IrPtSi2 (space group P21/m)
functional: PET-MAD-S 1.6 (machine-learned potential)
atomic volume: 15 Å^3/atom

(100) orthorhombic ordered Zr0.5Ti0.5Si surface (space group Pmn2_1), 3.7-Å-thick slab
functional: PBEsol
electronic density of states near the Fermi level (within about 0.2 eV): 0.732 states/eV per atom

hexagonal AlScIn2O6 (space group P-6m2), F(O) (next to 1 Al), 1 in every 18 substituted
functional: PBEsol
calculated widest DOS gap near the Fermi level EF: 1.974 eV
calculated electronic gap between occupied and empty levels: 0.000 eV

(100) orthorhombic ordered W0.5Mo0.5N surface (space group Imm2), 5.7-Å-thick slab
functional: LDA
calculated energy gap: 0.0 eV